* cubic perovskite CsMgF3: DFT (r2SCAN) total magnetic moment per atom 0.00 μB/atom
* orthorhombic MgAl2O4 in Cmmm, no. 65: DFT (r2SCAN) total magnetic moment per atom 0.00 μB/atom
* MnFe3C in Pm-3m: OFR2 total magnetic moment per atom 0.63 μB/atom
* triclinic EuYBiAuO6 in P1, no. 1: DFT (r2SCAN) (remark: the magnetic order is undecided) total magnetic moment per atom 0.00 μB/atom
* tetragonal Cs2RbIn6 in P4/mmm, no. 123: DFT (r2SCAN) total magnetic moment per atom 0.00 μB/atom
* tetragonal MgMn4Ge3 in P4/nmm, no. 129: DFT (r2SCAN) (remark: the magnetic order is undecided) total magnetic moment per atom 0.26 μB/atom
* cubic TiW7 in Im-3m, no. 229: DFT (r2SCAN) total magnetic moment per atom 0.00 μB/atom
* hexagonal TiNb3VTe2Se6 in P63/mmc, no. 194: DFT (PBEsol) (remark: the magnetic order is undecided) total magnetic moment per atom 0.01 μB/atom